When a tetragonal Ir₂Rh(001) slab (I4/mmm) (film thickness 11.4 Å) is calculated with SevenNet-0 (machine-learned potential), the surface energy is 2.18 J m⁻².
We ran HSE06 on a cubic BaBi₃(311) slab (Pm3̄m) (film thickness 7.6 Å) (remark: doubtful) and found that its DOS within ~0.2 eV of EF is 0.416 states/eV per atom.
We ran PBEsol on Mn substituting for Ti (Mn_Ti) (16-fold site) in eta-Ti₄Ni₂O (1/16 substitution) and found that its a is 11.16 angstrom, its average distance from the dopant site to its 2 nearest neighbors is 2.210 angstrom and its atomic volume change ΔΩ/Ω0 is -0.532 %.
When Hf2Zr5C3N4 (Cm) is calculated with HSE06, the DOS within ~0.4 eV of EF is 0.184 states/eV per atom.
When a tetragonal ordered In₀.₆Ga₀.₄Te(110) slab (I4/mmm) (film thickness 6.1 Å) is calculated with PBEsol, the calculated band-gap energy is 0.00 eV.
When monoclinic Hg₂Zn₄S₂TeSe₃ (Cm) is calculated with PBEsol, the ρ is 6.236 g/cm3, the mean nearest-neighbour distance is 2.434 angstrom, the a is 21.38 angstrom, the lattice parameter b is 4.080 angstrom, the c lattice constant is 7.053 angstrom and the angle β between the conventional lattice vectors a and c is 109.2 °.
When Te substituting for S (Te_S) (4-fold site) in rhombohedral Zr₅S₈ (R3̄m) (1/32 substitution) is calculated with PBEsol, the DOS within ~0.4 eV of EF is 0.415 states/eV per atom.
When a neutral Pd monovacancy (V_Pd) (site 2 of 2) in tetragonal Ti₅Pd₃ (P4/mmm) (32-site supercell) is calculated with MS1, the DOS within ~0.4 eV of EF is 0.896 states/eV per atom.
When La substituting for Ca (La_Ca) in monoclinic Ca₂YCu₄Ge₄ (C2/m) (1/6 substitution) is calculated with HSE06, the DOS within ~0.4 eV of EF is 0.315 states/eV per atom.
We ran SOGGA on a (001) film of ScZr2Fe (about 8 Å thick (on the ordered crystal's own axes), with Ru for the outermost Fe) and found that its E_vac − EF is 3.68 eV.
We ran HSE06 on rhombohedral Ba₃V₂O₈ (R3̄m) and found that its a is 5.806 angstrom and its c lattice constant is 21.26 angstrom. Measurements on it find a = 5.78, c = 21.34 Å (single crystal, 298 K).
When a M-YTaO₄(110) slab (film thickness 4.7 Å) is calculated with PBEsol, the surface energy is 1.11 J m⁻².
We ran HSE06+D3(BJ) on As substituting for S (As_S) (next to 1 Mo and 2 Nb) in orthorhombic Nb₂MoVS₈ (Pmm2) (12.5% As doping) (remark: doubtful: the cells may be in different spin or electronic states, so their differences needn't come from the stated change) and found that its total spin moment per cell is 1.334 μB.
We ran HSE06 on a tetragonal ordered TiIn₀.₈Ga₀.₂(101) slab (P4/mmm) (film thickness 11.6 Å) (remark: doubtful: it includes the strain energy of another functional's geometry) and found that its surface energy is 1.76 J m⁻².
When a hexagonal Ca₂Pd₆Sb₃(101̄0) slab (P6̄2m) (film thickness 13.2 Å) is calculated with PET-OMat-S (machine-learned potential), the surface energy is 0.48 J m⁻².
We ran r2SCAN on a tetragonal LaNiGe₃(100) slab (I4mm) (film thickness 4.4 Å) and found that its DOS within ~0.2 eV of EF is 0.499 states/eV per atom.
We ran PET-MAD-S 1.6+D3(BJ) (machine-learned potential) on an orthorhombic Fr₄RbBr₅(100) slab (Immm) (film thickness 10.2 Å) and found that its surface energy is 0.19 J m⁻².
When a rhombohedral KRhTe₂(112̄0) slab (R3m) (film thickness 6.1 Å) is calculated with HSE06, the calculated band-gap energy is 0.41 eV.
When a triclinic Ba₂Se₃(010) slab (P1̄) (film thickness 9.8 Å) is calculated with HSE06, the mean nearest-neighbour distance is 2.833 angstrom, the film thickness (nucleus to nucleus) is 8.495 angstrom and the shortest interatomic distance d_min is 2.425 angstrom.
When Te substituting for Br in Y2O2BrI (P4mm) (1 in 4) is calculated with RS-DDH (remark: doubtful: differences from other cells or methods may come from unequal k-meshes, smearings or other settings), the largest single-site spin moment (m_max) is 0.661 μB.
When monoclinic InGaAl₂P₂As₂ (Cm) is calculated with PET-OMat-S+D3(BJ) (machine-learned potential), the formation energy from the elements is -0.35 eV per atom.
We ran r2SCAN on tetragonal SrPbSe₂ (P4/mmm) and found that its calculated widest gap in the density of states around EF is 1.184 eV and its calculated occupied-unoccupied gap is 1.184 eV.
We ran HSE06 on tetragonal BaLaNiRuO₆ (I4̄) and found that its calculated widest gap in the density of states around EF is 2.219 eV, its calculated occupied-unoccupied gap is 2.219 eV and its largest single-site spin moment (m_max) is 1.847 μB.
We ran PET-OMat-S+D3(BJ) (machine-learned potential) on neutral interstitial Br (Brᵢ) in monoclinic Ca₂HgBr₆ (C2/m) (27-atom supercell, referenced to the pure elements) and found that its E_f is 0.81 eV.
When the (110) surface of Ti5Fe4Rh (P4/mmm) (4.2 Å film) is calculated with r2SCAN (remark: doubtful), the DOS within ~0.2 eV of EF is 0.870 states/eV per atom, the spin polarization near EF is -35.91 % and the largest single-site spin moment (m_max) is 2.550 μB.
When Ti3Co2Au3 (P-62m) is calculated with BEEF-vdW, the DOS within ~0.4 eV of EF is 0.773 states/eV per atom.
When a (010) thin film of CN (~11 Å thick, outermost C replaced by Si) is calculated with PBEsol, the E_vac − EF is 5.29 eV.
When a trigonal ScAl₂Si₂(0001) slab (P3̄m1) (film thickness 18.5 Å) is calculated with HSE12, the E_vac − EF is 4.05 eV.
When Ag substituting for Cd (Ag_Cd) (site 3 of 3) in monoclinic CdHgSeTe (Cm) (11.1% Ag doping) is calculated with r²SCAN+D4, the calculated occupied-unoccupied gap is 0.000 eV.
We ran r2SCAN on monoclinic La₃Cu₂Zn₇ (C2/m) and found that its a is 9.469 angstrom, its lattice parameter b is 5.465 angstrom, its c lattice constant is 9.299 angstrom, its ρ is 7.351 g/cm3, its mean nearest-neighbour distance is 2.729 angstrom and its angle β between the conventional lattice vectors a and c is 109.9 °.
We ran r2SCAN on a neutral Nb vacancy in Nb6Mn3O11 (P-3m1) (40-atom cell, from the pure elements) (remark: not the ground state) and found that its E_f is 3.43 eV.
When a neutral Sc monovacancy (V_Sc) (8-fold site) in rhombohedral Sc₄IrCu₂Zn (R3̄m) (32-site supercell) is calculated with BEEF-vdW, the DOS within ~0.4 eV of EF is 0.737 states/eV per atom.